Calculated properties

When a surface Hf atom (bonded to 6 O, and to O of the adsorbate; 1.1 Å below the adsorbate-free surface's top heavy atom) beside reacted HCOOH (split into CHO2 (on Hf) and H (on O)) on bare monoclinic HfO2(001) (coverage 0.95 per nm²) is calculated with r2SCAN+rVV10 (remark: the surface is metastable, as it has a lower form; other products may be lower), the shortest Hf-O bond distance is 1.99 Å, the maximum bond distance r_max(Hf–O) is 2.31 Å and the d(Hf–O_ads) is 2.25 Å.